DFT results

Q: What does HSE06 on r2SCAN geometries give for an O atom (bonded to 1 In and 3 Ga; to 1 In and 2 Ga without the defect; 2.81 Å from the defect) at an O vacancy holding one H (charge -1; as H on metal; the missing O was bonded to 2 In, 1 Ga and 1 Zn; nearest metals Zn at 2.1 Å, Ga at 2.2 Å, In at 2.6 Å, Ga at 3.2 Å and In at 3.2 Å) in amorphous InGaZnO4 of low density (4.75 g/cm³) (remark: such values missed their lab check; a learned potential made the glass; it may ionize in a larger cell; metals trap two of the electrons, and in HSE06 such forms are almost never as stable as charge +1; includes a lasting rearrangement of the glass)?
A: The ¹⁷O QCC (C_Q) is 2.69 MHz.